According to PBE+D3(BJ), H2CdO2 [No. 164] (-2.4% biaxial strain in the (0001) plane) has a static dielectric constant of 8.
At the PET-MAD-S 1.6+D3(BJ) (machine-learned potential) level, ordered SnS1.4Se0.6 [No. 156] (P3m1 order with 10% unlike pairs) shows a volume of 24 Å³ per atom.